Simulation summary

The reaction [C6H5N]H* + Rh(acac)3 → [C6H5N]Rh(acac)2* + Hacac (Rh(acac)3 = tris(acetylacetonato)rhodium) at a full inhibitor layer of aniline (bound by aniline → C6H6N* + ½ H2; 1.9 per nm²) on Ru (0001), bare (slab cell with a surface area of 1.57 nm²) was studied in rev-vdW-DF2//r2SCAN+rVV10 (remark: not checked against measurements), where its reaction energy before product desorption, relative to the separated reactants equals 0.21 eV and its ΔE_rxn (separated reactants → separated products) equals 0.71 eV.